Calculated properties

Calculations on Tc3Pt intermetallic (P63/mmc) (slab: large) with RPBE yield an adsorption energy of N less that of O by RPBE of 0.07 eV.